Within rev-vdW-DF2//r²SCAN+rVV10, the etch reaction MnCl2(s) + NMe3(g) → MnCl2(NMe3)(g) of bulk MnCl2 (R-3m) (remark: only r2SCAN+rVV10 has a lab check's verdict) is found to have an energy change of the overall reaction per etched atom of 0.82 eV.